First-principles data

[r2SCAN+rVV10] trigonal ZrWMo2S8 in P3m1, no. 156, In-for-Mo substitution (site 2 of 2), 1/8 substitution: ΔE_sub = 4.7 eV
[r2SCAN] Zr2Pd9Cu in P4/mmm, Ti substituting for Zr, 1 in 4: ΔE_sub = 0.8 eV
[PBEsol] orthorhombic ordered SnS0.5Te0.5 in Pmc21, no. 26, Sb-for-Te substitution, 1/8 substitution (remark: doubtful: it relaxed to a cell whose proportions differ from the given one's by over 8%): ΔE_sub = 1.0 eV
[HSE06] Tl2TiFCl4 in P4/mmm, S substituting for Cl, 1 in 16: ΔE_sub = 1.6 eV